| formula | space group | case | functional | remark | result |
|---|---|---|---|---|---|
| Ag$_{2}$SbSeTe$_{2}$ | No. 36 | (110)-oriented surface, 12.4 Å film | LDA | - | D(E) averaged from about 0.2 eV below to about 0.2 eV above E$_{F}$ 0.483 states/eV per atom |
| cobalt distannide | No. 140 | (101)-oriented surface, 6.1 Å film | vdW-DF-C09 | - | D(E) averaged from about 0.2 eV below to about 0.2 eV above E$_{F}$ 0.764 states/eV per atom |
| Nb$_{5}$W$_{2}$ | No. 139 | (100)-oriented surface, 4.8 Å film | PBEsol | - | D(E) averaged from about 0.2 eV below to about 0.2 eV above E$_{F}$ 0.880 states/eV per atom |
| rock salt gallium(III) phosphide | No. 225 | (001)-oriented surface, 12.7 Å film | rSCAN | - | D(E) averaged from about 0.2 eV below to about 0.2 eV above E$_{F}$ 0.552 states/eV per atom |
| GeLaRh | No. 109 | - | r2SCAN | - | D(E) averaged from about 0.2 eV below to about 0.2 eV above E$_{F}$ 0.535 states/eV per atom |
| CaCuP$_{2}$ | - | thin (100)-oriented layer, about 10 Å thick (on the ordered crystal's own axes), with Sr for the outermost Ca | PBEsol | doubtful | D(E) averaged from about 0.2 eV below to about 0.2 eV above E$_{F}$ 0.359 states/eV per atom |
| V3C2 | Cmcm | (010) surface, 4.6 Å film | HSE06 | - | D(E) averaged from about 0.2 eV below to about 0.2 eV above E$_{F}$ 0.501 states/eV per atom |
| CuMg$_{5}$Rh$_{6}$ | No. 71 | (001)-oriented surface, 6.5 Å film | WC | - | D(E) averaged from about 0.2 eV below to about 0.2 eV above E$_{F}$ 1.339 states/eV per atom |
| GaGeY | No. 156 | - | OFR2 | - | D(E) averaged from about 0.2 eV below to about 0.2 eV above E$_{F}$ 0.158 states/eV per atom; average v$_{F}$ 5.155 10⁵ m/s |
| Mg2NbPd3 | P4/mmm | (110) surface, 10.3 Å film | HSE06 | doubtful | D(E) averaged from about 0.2 eV below to about 0.2 eV above E$_{F}$ 0.379 states/eV per atom |
| tetratantalum hafnium pentacarbide | No. 87 | - | r2SCAN | - | D(E) averaged from about 0.2 eV below to about 0.2 eV above E$_{F}$ 0.276 states/eV per atom |
| Co$_{6}$NiPd | No. 156 | (11$\bar{2}$0)-oriented surface, 5.0 Å film | PBEsol | - | D(E) averaged from about 0.2 eV below to about 0.2 eV above E$_{F}$ 1.257 states/eV per atom; largest local magnetic moment (spin contribution) 1.998 Bohr magnetons |